CaAgMgSi2 (I-4m2) by MACE-MPA-0 (machine-learned potential) -> elastic stiffness constant C44 36.53 GPa, ν_VRH 0.261, vL (polycrystal) 5.437 km/s, transverse acoustic velocity vT in polycrystalline form 3.091 km/s, θD from elastic constants 376.6 K
Zn4SSeTe2 (P-42m) by Stillinger-Weber (force field) -> elastic stiffness constant C44 37.43 GPa, ν_VRH 0.324, vL (polycrystal) 4.907 km/s, transverse acoustic velocity vT in polycrystalline form 2.506 km/s, θD from elastic constants 286.2 K
YNi2SiP (I4mm) by MACE-MPA-0 (machine-learned potential) -> elastic stiffness constant C44 84.17 GPa, ν_VRH 0.266, vL (polycrystal) 6.129 km/s, transverse acoustic velocity vT in polycrystalline form 3.461 km/s, θD from elastic constants 468.3 K
Cd2MnTe3 (P63mc) by MACE-MPA-0 (machine-learned potential) (remark: not the ground state) -> elastic stiffness constant C44 10.10 GPa, ν_VRH 0.352, vL (polycrystal) 3.250 km/s, transverse acoustic velocity vT in polycrystalline form 1.553 km/s, θD from elastic constants 157.9 K
CsGeSb (P3m1) by DFT-PBEsol -> elastic stiffness constant C44 19.33 GPa, ν_VRH 0.268, vL (polycrystal) 3.056 km/s, transverse acoustic velocity vT in polycrystalline form 1.720 km/s, θD from elastic constants 174.3 K
KInS2 (I-4m2) by PET-OMat-S+D3(BJ) (machine-learned potential) -> elastic stiffness constant C44 13.45 GPa, ν_VRH 0.304, vL (polycrystal) 3.975 km/s, transverse acoustic velocity vT in polycrystalline form 2.110 km/s, θD from elastic constants 238.0 K
TaPd6Al (P4/mmm) by PET-OMat-S (machine-learned potential) -> elastic stiffness constant C44 96.21 GPa, ν_VRH 0.295, vL (polycrystal) 4.908 km/s, transverse acoustic velocity vT in polycrystalline form 2.645 km/s, θD from elastic constants 354.7 K
Rb2Mg2PAs (P4mm) by PET-OMAD-S (machine-learned potential) -> elastic stiffness constant C44 12.40 GPa, ν_VRH 0.225, vL (polycrystal) 3.851 km/s, transverse acoustic velocity vT in polycrystalline form 2.293 km/s, θD from elastic constants 251.5 K
HfMo3C2N2 (P3m1) by MACE-MPA-0 (machine-learned potential) -> elastic stiffness constant C44 101.5 GPa, ν_VRH 0.328, vL (polycrystal) 6.688 km/s, transverse acoustic velocity vT in polycrystalline form 3.384 km/s, θD from elastic constants 511.0 K
HgZn2SSe2 (P3m1) by PET-MAD-S 1.6 (machine-learned potential) -> elastic stiffness constant C44 21.41 GPa, ν_VRH 0.325, vL (polycrystal) 3.833 km/s, transverse acoustic velocity vT in polycrystalline form 1.953 km/s, θD from elastic constants 226.7 K
CaRh3SiGe (P-6m2) by DFT-PBEsol -> elastic stiffness constant C44 91.29 GPa, orientationally averaged unscreened plasma frequency 5.095 eV, intraband plasma frequency ωp (E ∥ ab) 2.975 eV, c-axis Drude plasma frequency 7.757 eV, directionally averaged resistivity–mean free path product 13.77 10⁻¹⁶ Ω m², basal-plane ρλ 31.57 10⁻¹⁶ Ω m²
Ga2AlBSb4 (P-42m) by DFT (LDA) -> elastic stiffness constant C44 47.37 GPa, ν_VRH 0.255, Vickers hardness HV from an empirical formula 5.757 GPa, vL (polycrystal) 4.590 km/s, transverse acoustic velocity vT in polycrystalline form 2.631 km/s, θD from elastic constants 297.4 K
LiAg2NbS4 (P-42m) by PET-OMat-S (machine-learned potential) -> elastic stiffness constant C44 13.43 GPa, Γ-point frequency of the computational cell's topmost phonon branch 425.2 cm^-1, ν_VRH 0.194, vL (polycrystal) 3.645 km/s, transverse acoustic velocity vT in polycrystalline form 2.245 km/s, θD from elastic constants 243.2 K
Ca3BAsO3 (P63/mmc) by MACE-MPA-0+D3(BJ) (machine-learned potential) -> elastic stiffness constant C44 33.30 GPa, ν_VRH 0.228, vL (polycrystal) 6.398 km/s, transverse acoustic velocity vT in polycrystalline form 3.799 km/s, θD from elastic constants 494.7 K
TaPt3 (P4/mmm) by PET-MAD-S 1.6 (machine-learned potential) -> elastic stiffness constant C44 86.94 GPa, ν_VRH 0.329, vL (polycrystal) 4.120 km/s, transverse acoustic velocity vT in polycrystalline form 2.078 km/s, θD from elastic constants 276.6 K
MoAgNi2 (I-4m2) by MACE-MPA-0 (machine-learned potential) -> elastic stiffness constant C44 79.63 GPa, ν_VRH 0.381